DFT results

Formula & Symmetry & Method & Volume [Å³/atom] \\
\hline
ZrOTe & P2₁3 & GGA-PBE & 18.8 \\